Crystal; Space group; Theory; Result
SrAgGa2Si; #44; r2SCAN meta-GGA; resistivity times mean free path along worst axis 31.9 ×10⁻¹⁶ Ω m²
Sr4Zn2Ga; #166; r2SCAN meta-GGA; resistivity times mean free path along worst axis 33.4 ×10⁻¹⁶ Ω m²
NaTlHg2Cl8; P-1; r2SCAN+rVV10; "electrons per atom (filled shells, Tl 6s) 1.1; band centre from the valence band top (filled shells, Tl 6s) -5.86 eV; electrons per atom (filled shells, Tl 6p) 1.3; electrons per atom (filled shells, Hg 5d) 9.9; band centre from the valence band top (filled shells, Hg 5d) -5.28 eV; electrons per atom (filled shells, Cl 3p) 5.5"
Li4ZnN3H3; Imm2; r2SCAN + SOC; "valence spin splitting 0.00 meV; conduction spin splitting 0.00 meV"
Li2Eu5O8; C2/m; r2SCAN meta-GGA; formation energy -2.91 eV per atom
LaPd4Zn; Cmmm; r2SCAN meta-GGA; theoretical band gap 0.00 eV
C4H4N6O7; P-1; r2SCAN+rVV10; "mean Bader charge (C) 0.53 e; mean Bader charge (H) 0.11 e; mean Bader charge (O) -0.54 e; mean Bader charge (N) 0.20 e"
MnPd7Ge2; #139; r2SCAN meta-GGA; "elastic constant (C11) 212 GPa; elastic constant (C12) 133 GPa; elastic constant (C13) 127 GPa; elastic constant (C33) 210 GPa; elastic constant (C44) 52.1 GPa; elastic constant (C66) 76.0 GPa"
CuP4Se4I; Cmce; r2SCAN+rVV10; volume 27.3 Å³ per atom
rubidium phosphate (Rb3PO4); #62; r2SCAN meta-GGA; formation energy -2.36 eV per atom
PdInTaO6; #102; r2SCAN shifted to the HSE06 gap; "refractive index at long wavelengths 2.49; electronic permittivity 6.18; refractive index at 589 nm 2.67; birefringence at long wavelengths 0.161; birefringence at 589 nm 0.174; onset of direct absorption at 1 per μm 2.77 eV"
K3AgF4; I4/mmm; r2SCAN meta-GGA; "mean Bader basin volume (K) 18.7 Å³; mean Bader basin volume (Ag) 21.3 Å³; mean Bader basin volume (F) 16.0 Å³"